Simulation summary

compound, symmetry, case, theory, γ_surf [J m⁻²]
(001) GaAuZr surface, Pnma, 11.8 Å film, PBEsol, 2.08